We ran r2SCAN on Fe1 Ru2 Ta4 (space group I4/mmm) (remark: the magnetic order is undecided) and found that its largest atomic magnetic moment is 1.78 Bohr magnetons, its spontaneous magnetization is 0.11 T, its absolute DOS spin polarization at E$_{F}$ is 12 % and its lowest energy among non-FM spin configurations, referenced to FM is 4 meV per magnetic atom.

When Al1 Co1 Nb1 (space group Cmcm) is calculated with r2SCAN, the largest atomic magnetic moment is 1.56 Bohr magnetons, the spontaneous magnetization is 0.49 T, the absolute DOS spin polarization at E$_{F}$ is 19 % and the lowest energy among non-FM spin configurations, referenced to FM is 13 meV per magnetic atom.

When Cr1 Ga3 O6 (space group Amm2) is calculated with r2SCAN+U, the largest atomic magnetic moment is 2.42 Bohr magnetons, the spontaneous magnetization is 0.00 T and the lowest energy among non-FM spin configurations, referenced to FM is -9 meV per magnetic atom.

We ran r2SCAN on Cu3 Ni4 V2 (space group C2/m) (remark: the magnetic order is undecided) and found that its largest atomic magnetic moment is 0.31 Bohr magnetons, its spontaneous magnetization is 0.00 T, its absolute DOS spin polarization at E$_{F}$ is 0.00 % and its lowest energy among non-FM spin configurations, referenced to FM is -1 meV per magnetic atom.

We ran r2SCAN on Ag1 Au1 Ta1 (space group P4/nmm) (remark: the magnetic order is undecided) and found that its largest atomic magnetic moment is 0.32 Bohr magnetons, its spontaneous magnetization is 0.10 T, its absolute DOS spin polarization at E$_{F}$ is 8 % and its lowest energy among non-FM spin configurations, referenced to FM is 0.0 meV per magnetic atom.

We ran r2SCAN on Fe3 Si2 Y1 (space group P6/mmm) and found that its largest atomic magnetic moment is 2.29 Bohr magnetons, its spontaneous magnetization is 0.00 T, its absolute DOS spin polarization at E$_{F}$ is 0.00 % and its lowest energy among non-FM spin configurations, referenced to FM is -92 meV per magnetic atom.

When TiCrIn5 (space group Cmmm) is calculated with revTPSS, the largest atomic magnetic moment is 3.20 Bohr magnetons, the spontaneous magnetization is 0.00 T, the absolute DOS spin polarization at E$_{F}$ is 0.00 % and the lowest energy among non-FM spin configurations, referenced to FM is -67 meV per magnetic atom.

We ran r2SCAN+U on ferrous metasilicate (FeSiO$_{3}$) (space group P2$_{1}$/c) and found that its largest atomic magnetic moment is 3.48 Bohr magnetons, its spontaneous magnetization is 0.00 T and its lowest energy among non-FM spin configurations, referenced to FM is -2 meV per magnetic atom.